DFT results

Q: What does DFT-r2SCAN give for La₂IrAuZn₄ [Amm2]?
A: The bandwidth of hyperbolic dispersion is 0.00 eV and the mean ε2 over 800–2500 nm (interband only, no Drude term) is 34.

Task: estimate the DFT-r2SCAN result for InTa₄S₈ [P6₃/mmc].
Answer: bandwidth of hyperbolic dispersion 0.61 eV and mean ε2 over 800–2500 nm (interband only, no Drude term) 3.7

Task: estimate the DFT-r2SCAN result for CrCo₂Ni₉ [P4/mmm].
Answer: bandwidth of hyperbolic dispersion 0.00 eV and mean ε2 over 800–2500 nm (interband only, no Drude term) 60

Task: estimate the DFT-r2SCAN result for Y₂Ir₃GaSi₄ [P4̄m2].
Answer: bandwidth of hyperbolic dispersion 0.00 eV and mean ε2 over 800–2500 nm (interband only, no Drude term) 33

Q: What does DFT-r2SCAN give for Sr₂MgPt₄Al₃ [P4̄m2]?
A: The bandwidth of hyperbolic dispersion is 0.00 eV and the mean ε2 over 800–2500 nm (interband only, no Drude term) is 39.

Task: estimate the DFT-r2SCAN result for Fe₄Co [I4/m].
Answer: bandwidth of hyperbolic dispersion 0.00 eV and mean ε2 over 800–2500 nm (interband only, no Drude term) 22

Q: What does DFT-r2SCAN give for Sc₃NiPt₂ [P4/mmm]?
A: The bandwidth of hyperbolic dispersion is 0.00 eV and the mean ε2 over 800–2500 nm (interband only, no Drude term) is 11.

Q: What does DFT-r2SCAN give for HfTiPd [P4/nmm]?
A: The bandwidth of hyperbolic dispersion is 0.00 eV and the mean ε2 over 800–2500 nm (interband only, no Drude term) is 36.

Task: estimate the DFT-r2SCAN result for Mg₄Sn [Imma].
Answer: bandwidth of hyperbolic dispersion 0.00 eV and mean ε2 over 800–2500 nm (interband only, no Drude term) 80

Q: What does DFT-r2SCAN give for YNiGa₄ [Cmcm]?
A: The bandwidth of hyperbolic dispersion is 0.00 eV and the mean ε2 over 800–2500 nm (interband only, no Drude term) is 44.

Q: What does DFT-r2SCAN give for HoCu₂Si₂ [I4/mmm]?
A: The bandwidth of hyperbolic dispersion is 0.00 eV and the mean ε2 over 800–2500 nm (interband only, no Drude term) is 19.

Q: What does DFT-r2SCAN give for Pr₂Co₂Al [C2/c]?
A: The bandwidth of hyperbolic dispersion is 0.00 eV and the mean ε2 over 800–2500 nm (interband only, no Drude term) is 46.

Q: What does DFT-r2SCAN give for YMg₁₄Ni [Amm2]?
A: The bandwidth of hyperbolic dispersion is 0.00 eV and the mean ε2 over 800–2500 nm (interband only, no Drude term) is 74.

Q: What does DFT-r2SCAN give for Ba₂PtGa₅ [Cmcm]?
A: The bandwidth of hyperbolic dispersion is 0.00 eV and the mean ε2 over 800–2500 nm (interband only, no Drude term) is 44.

Task: estimate the DFT-r2SCAN result for Pd2Pt5Bi [Pbam].
Answer: bandwidth of hyperbolic dispersion 0.00 eV and mean ε2 over 800–2500 nm (interband only, no Drude term) 68

Q: What does DFT-r2SCAN give for ZnGa₄Al₂ [P2₁/m]?
A: The bandwidth of hyperbolic dispersion is 0.00 eV and the mean ε2 over 800–2500 nm (interband only, no Drude term) is 122.

Task: estimate the DFT-r2SCAN result for LaGa₂Al₆ [P4/mmm].
Answer: bandwidth of hyperbolic dispersion 0.00 eV and mean ε2 over 800–2500 nm (interband only, no Drude term) 64

Q: What does DFT-r2SCAN give for LaPd2Zn2 [I4/mmm]?
A: The bandwidth of hyperbolic dispersion is 0.00 eV and the mean ε2 over 800–2500 nm (interband only, no Drude term) is 36.

Q: What does DFT-r2SCAN give for ScHfRhZn [P4mm]?
A: The bandwidth of hyperbolic dispersion is 0.00 eV and the mean ε2 over 800–2500 nm (interband only, no Drude term) is 22.

Q: What does DFT-r2SCAN give for NbZn₂ [P6₃/mmc]?
A: The bandwidth of hyperbolic dispersion is 0.00 eV and the mean ε2 over 800–2500 nm (interband only, no Drude term) is 46.

Q: What does DFT-r2SCAN give for LaPd₂PtSi [P4mm]?
A: The bandwidth of hyperbolic dispersion is 0.00 eV and the mean ε2 over 800–2500 nm (interband only, no Drude term) is 32.

Q: What does DFT-r2SCAN give for Sr₂Ir₃ZnGe₄ [P4̄m2]?
A: The bandwidth of hyperbolic dispersion is 0.00 eV and the mean ε2 over 800–2500 nm (interband only, no Drude term) is 44.

Task: estimate the DFT-r2SCAN result for Ca6AuZn5 [Cmmm].
Answer: bandwidth of hyperbolic dispersion 0.00 eV and mean ε2 over 800–2500 nm (interband only, no Drude term) 14

Q: What does DFT-r2SCAN give for V₄AuC₃ [P6₃/mmc]?
A: The bandwidth of hyperbolic dispersion is 0.00 eV and the mean ε2 over 800–2500 nm (interband only, no Drude term) is 54.